DFT results

According to r2SCAN, Y6CN2S2 (space group No. 12) has a principal component of the electric field gradient at the carbon site of -1.33 ×10²¹ V/m², an EFG asymmetry (C) of 0.33, a principal component of the electric field gradient at the nitrogen site of -1.28 ×10²¹ V/m², an EFG asymmetry (N) of 0.17, an abs(C_Q) for N of 0.631 MHz and a max. NQR freq. (N) of 0.499 MHz.

According to r2SCAN, CeRh (space group No. 63) has a principal component of the electric field gradient at the rhodium site of -13.5 ×10²¹ V/m² and an EFG asymmetry (Rh) of 0.36.

At the r2SCAN level, VNiP (space group No. 189) shows a principal component of the electric field gradient at the vanadium site of -3.38 ×10²¹ V/m², an EFG asymmetry (V) of 0.12, an abs(C_Q) for V of 4.26 MHz, a max. NQR freq. (V) of 0.911 MHz, a principal component of the electric field gradient at the nickel site of 1.29 ×10²¹ V/m² and an EFG asymmetry (Ni) of 0.45.

According to r2SCAN, Pd5Cu2Sn (space group No. 139) has a principal component of the electric field gradient at the copper site of 1.68 ×10²¹ V/m², an EFG asymmetry (Cu) of 0.55, an abs(C_Q) for Cu of 8.95 MHz, a max. NQR freq. (Cu) of 4.69 MHz, a principal component of the electric field gradient at the tin site of -1.16 ×10²¹ V/m² and an EFG asymmetry (Sn) of 0.00.

At the r2SCAN level, LiSc2SnO (space group No. 123) shows a principal component of the electric field gradient at the lithium site of -0.09 ×10²¹ V/m², an EFG asymmetry (Li) of 0.00, an abs(C_Q) for Li of 0.085 MHz, a max. NQR freq. (Li) of 0.043 MHz, a principal component of the electric field gradient at the scandium site of 3.75 ×10²¹ V/m² and an EFG asymmetry (Sc) of 0.82.

According to r2SCAN+rVV10, C6H9KO8 (space group No. 4) has a principal component of the electric field gradient at the potassium site of -1.86 ×10²¹ V/m², an EFG asymmetry (K) of 0.88, an abs(C_Q) for K of 2.71 MHz and a max. NQR freq. (K) of 1.52 MHz.

According to r2SCAN+rVV10, CsAuI2Br (space group No. 139) has a principal component of the electric field gradient at the cesium site of -0.56 ×10²¹ V/m², an EFG asymmetry (Cs) of 0.00, an abs(C_Q) for Cs of 0.046 MHz, a max. NQR freq. (Cs) of 0.010 MHz, a principal component of the electric field gradient at the iodine site of 83.2 ×10²¹ V/m² and an EFG asymmetry (I) of 0.05.

According to r2SCAN, Hf3Ni2RhGa3 (space group No. 189) has a principal component of the electric field gradient at the hafnium site of -4.07 ×10²¹ V/m², an EFG asymmetry (Hf) of 0.73, an abs(C_Q) for Hf of 332 MHz, a max. NQR freq. (Hf) of 67.1 MHz, a principal component of the electric field gradient at the nickel site of 5.76 ×10²¹ V/m² and an EFG asymmetry (Ni) of 0.00.

At the r2SCAN+U level, LiPuO3 (space group No. 62) shows a principal component of the electric field gradient at the lithium site of 0.23 ×10²¹ V/m², an EFG asymmetry (Li) of 0.63, an abs(C_Q) for Li of 0.219 MHz and a max. NQR freq. (Li) of 0.116 MHz.

At the r2SCAN level, ZrIrPdZn (space group I-4m2) shows a principal component of the electric field gradient at the zirconium site of -1.54 ×10²¹ V/m², an EFG asymmetry (Zr) of 0.00, an abs(C_Q) for Zr of 6.54 MHz, a max. NQR freq. (Zr) of 1.96 MHz, a principal component of the electric field gradient at the palladium site of 4.22 ×10²¹ V/m² and an EFG asymmetry (Pd) of 0.00.

At the r2SCAN level, YRuCu (space group No. 74) shows a principal component of the electric field gradient at the copper site of -5.37 ×10²¹ V/m², an EFG asymmetry (Cu) of 0.08, an abs(C_Q) for Cu of 28.6 MHz and a max. NQR freq. (Cu) of 14.3 MHz.

According to r2SCAN, LiCe(CN2)2 (space group No. 11) has a principal component of the electric field gradient at the lithium site of 0.14 ×10²¹ V/m², an EFG asymmetry (Li) of 0.58, an abs(C_Q) for Li of 0.136 MHz and a max. NQR freq. (Li) of 0.072 MHz.

According to r2SCAN, Zr3MnB7 (space group Cmcm) has a principal component of the electric field gradient at the manganese site of 4.95 ×10²¹ V/m², an EFG asymmetry (Mn) of 0.28, an abs(C_Q) for Mn of 39.5 MHz and a max. NQR freq. (Mn) of 11.7 MHz.

At the r2SCAN level, MgRu2Si2 (space group P4/mbm) shows a principal component of the electric field gradient at the magnesium site of 0.64 ×10²¹ V/m², an EFG asymmetry (Mg) of 0.00, an abs(C_Q) for Mg of 3.09 MHz, a max. NQR freq. (Mg) of 0.927 MHz, a principal component of the electric field gradient at the ruthenium site of -5.20 ×10²¹ V/m² and an EFG asymmetry (Ru) of 0.52.

At the r2SCAN+rVV10 level, KYZnTe3 (space group No. 63) shows a principal component of the electric field gradient at the potassium site of -0.27 ×10²¹ V/m², an EFG asymmetry (K) of 0.08, an abs(C_Q) for K of 0.387 MHz, a max. NQR freq. (K) of 0.194 MHz, a principal component of the electric field gradient at the yttrium site of 3.60 ×10²¹ V/m² and an EFG asymmetry (Y) of 0.23.

At the r2SCAN+rVV10 level, Cs2ReCl6 (space group No. 225) shows a principal component of the electric field gradient at the cesium site of 0.034 ×10²¹ V/m², an EFG asymmetry (Cs) of 0.00, an abs(C_Q) for Cs of 0.0028 MHz, a max. NQR freq. (Cs) of 0.0006 MHz, a principal component of the electric field gradient at the chlorine site of 14.5 ×10²¹ V/m² and an EFG asymmetry (Cl) of 0.00.

According to r2SCAN, Ca2MgCu3As4 (space group No. 115) has a principal component of the electric field gradient at the calcium site of 0.71 ×10²¹ V/m², an EFG asymmetry (Ca) of 0.04, an abs(C_Q) for Ca of 0.697 MHz, a max. NQR freq. (Ca) of 0.149 MHz, a principal component of the electric field gradient at the magnesium site of -0.20 ×10²¹ V/m² and an EFG asymmetry (Mg) of 0.00.

At the r2SCAN level, Ca6Pt2N (space group No. 14) shows a principal component of the electric field gradient at the nitrogen site of 1.12 ×10²¹ V/m², an EFG asymmetry (N) of 0.24, an abs(C_Q) for N of 0.554 MHz and a max. NQR freq. (N) of 0.449 MHz.

At the r2SCAN+rVV10 level, C9H9BN6O3 (space group No. 176) shows a principal component of the electric field gradient at the boron site of 2.49 ×10²¹ V/m², an EFG asymmetry (B) of 0.00, an abs(C_Q) for B of 2.44 MHz, a max. NQR freq. (B) of 1.22 MHz, a principal component of the electric field gradient at the oxygen site of 9.90 ×10²¹ V/m² and an EFG asymmetry (O) of 0.31.

At the r2SCAN level, Ca2RhGe2 (space group No. 127) shows a principal component of the electric field gradient at the germanium site of 5.43 ×10²¹ V/m², an EFG asymmetry (Ge) of 0.23, an abs(C_Q) for Ge of 25.7 MHz and a max. NQR freq. (Ge) of 4.27 MHz.

At the r2SCAN+rVV10 level, SnH2F2 (space group No. 4) shows a principal component of the electric field gradient at the tin site of -24.5 ×10²¹ V/m² and an EFG asymmetry (Sn) of 0.16.

At the r2SCAN level, Fe3Pt3Cu2 (space group No. 71) shows a principal component of the electric field gradient at the copper site of 0.79 ×10²¹ V/m², an EFG asymmetry (Cu) of 0.94, an abs(C_Q) for Cu of 4.21 MHz and a max. NQR freq. (Cu) of 2.40 MHz.

At the r2SCAN+rVV10 level, PbBiS2F (space group No. 129) shows a principal component of the electric field gradient at the fluorine site of 0.70 ×10²¹ V/m² and an EFG asymmetry (F) of 0.00.

At the r2SCAN level, CaZn4 (space group I4/mmm) shows a principal component of the electric field gradient at the calcium site of 1.02 ×10²¹ V/m², an EFG asymmetry (Ca) of 0.00, an abs(C_Q) for Ca of 1.01 MHz and a max. NQR freq. (Ca) of 0.216 MHz.

According to r2SCAN, Sc3Ag4Ge2 (space group No. 189) has a principal component of the electric field gradient at the scandium site of -1.30 ×10²¹ V/m², an EFG asymmetry (Sc) of 0.23, an abs(C_Q) for Sc of 6.93 MHz, a max. NQR freq. (Sc) of 1.48 MHz, a principal component of the electric field gradient at the germanium site of -6.93 ×10²¹ V/m² and an EFG asymmetry (Ge) of 0.00.

At the r2SCAN level, Sc2CuAu2ZnAl2 (space group No. 115) shows a principal component of the electric field gradient at the aluminum site of -0.20 ×10²¹ V/m², an EFG asymmetry (Al) of 0.47, an abs(C_Q) for Al of 0.694 MHz and a max. NQR freq. (Al) of 0.200 MHz.

According to r2SCAN, Ti3Ru2Sn3 (space group No. 189) has a principal component of the electric field gradient at the titanium site of 5.22 ×10²¹ V/m², an EFG asymmetry (Ti) of 0.35, an abs(C_Q) for Ti of 31.2 MHz, a max. NQR freq. (Ti) of 6.60 MHz, a principal component of the electric field gradient at the ruthenium site of 2.40 ×10²¹ V/m² and an EFG asymmetry (Ru) of 0.00.

At the r2SCAN level, Ni7InGe2 (space group No. 139) shows a principal component of the electric field gradient at the indium site of -2.30 ×10²¹ V/m², an EFG asymmetry (In) of 0.00, an abs(C_Q) for In of 42.8 MHz, a max. NQR freq. (In) of 7.14 MHz, a principal component of the electric field gradient at the germanium site of 0.98 ×10²¹ V/m² and an EFG asymmetry (Ge) of 0.00.

According to r2SCAN, NbAlB4 (space group Immm) has a principal component of the electric field gradient at the niobium site of 0.68 ×10²¹ V/m², an EFG asymmetry (Nb) of 0.49, an abs(C_Q) for Nb of 5.27 MHz, a max. NQR freq. (Nb) of 0.862 MHz, a principal component of the electric field gradient at the aluminum site of 1.45 ×10²¹ V/m² and an EFG asymmetry (Al) of 0.68.

At the r2SCAN level, LiLuCu2As2 (space group No. 164) shows a principal component of the electric field gradient at the lithium site of 0.03 ×10²¹ V/m², a principal component of the electric field gradient at the lutetium site of 0.81 ×10²¹ V/m², an EFG asymmetry (Lu) of 0.00, an abs(C_Q) for Lu of 68.1 MHz, a max. NQR freq. (Lu) of 14.6 MHz and a principal component of the electric field gradient at the copper site of 2.65 ×10²¹ V/m².

According to r2SCAN, MoNiP (space group No. 62) has a principal component of the electric field gradient at the molybdenum site of -8.13 ×10²¹ V/m², an EFG asymmetry (Mo) of 0.00, an abs(C_Q) for Mo of 4.32 MHz, a max. NQR freq. (Mo) of 1.30 MHz, a principal component of the electric field gradient at the nickel site of 2.05 ×10²¹ V/m² and an EFG asymmetry (Ni) of 0.57.

According to r2SCAN+rVV10, In3ZrSe6 (space group No. 11) has a principal component of the electric field gradient at the zirconium site of 4.11 ×10²¹ V/m², an EFG asymmetry (Zr) of 0.26, an abs(C_Q) for Zr of 17.5 MHz and a max. NQR freq. (Zr) of 5.18 MHz.